DFT results

formula	symmetry	theory	surface energy per unit area [J/m^2]
(100) Na2AgAs surface	Cmcm	r²SCAN+rVV10	0.49